First-principles data

| Formula | Theory | Remark | Result |
|---|---|---|---|
| gas-phase ligand-exchange reaction Mo(N(CH3)2)4 + Si2H6 → MoH(N(CH3)2)3 + CH3N(CH3)SiH2SiH3 | transition-state theory with Eckart tunneling on ωB97M-V//ωB97X-D3(BJ) | not checked against measurements; needs a change of spin, so may be far slower | high-pressure-limit log₁₀(reaction efficiency per collision) on the singlet PES at 100 °C -9.2; high-pressure-limit log₁₀(reaction efficiency per collision) on the singlet PES at 200 °C -8.5; high-pressure-limit log₁₀(reaction efficiency per collision) on the singlet PES at 300 °C -8.1; high-pressure-limit log₁₀(reaction efficiency per collision) on the singlet PES at 400 °C -7.7 |
| bimolecular oxidative-addition reaction between Pt(CH3)2(CO)2(g) and CH4(g) producing PtH(CH3)3(CO)2(g) | transition-state theory with Eckart tunneling on ωB97M-V//ωB97X-D3(BJ) | this method missed its lab check on rates; may be far slower at low pressure | high-pressure-limit log₁₀(reaction efficiency per collision) at 100 °C -36.5; high-pressure-limit log₁₀(reaction efficiency per collision) at 200 °C -29.6; high-pressure-limit log₁₀(reaction efficiency per collision) at 300 °C -25.1; high-pressure-limit log₁₀(reaction efficiency per collision) at 400 °C -21.9 |